Computed values

Si, interstitial vanadium atom, charge +2, spin 3/2, about Td symmetry, nucleus: Si with 4 Si at 2.34 to 2.35 Å, 4.82 Å from the atom with the most spin, mean of 4 alike
functional: PBEsol on HSE06 geometries
remark: the isotropic part lacks core polarization
isotropic HFCC of ²⁹Si: -5.93 MHz
²⁹Si anisotropic hyperfine parameter b (with A∥ = a + 2b): -0.97 MHz